DFT results

an N vacancy near the interface of amorphous Al2O3 on amorphous Si3N4, 5.2 Å into the amorphous Si3N4 from interface 2, at a site bonded to 3 Si / HISS (remark: one site in one model; shallow levels aren't counted; the defect moves or rebonds away from this site; its rebonding leaves an atom further out short of a bond) / stable charge state at the a-Si3N4 VBM: 3 e / stable charge state at the CBM of amorphous Si3N4: -3 e